Simulation summary

Calculations on rhombohedral zinc vanadium oxide (Zn₂V₃O₈) [#166] with r²SCAN+U yield a largest spin moment within a sphere of 0.83 μB.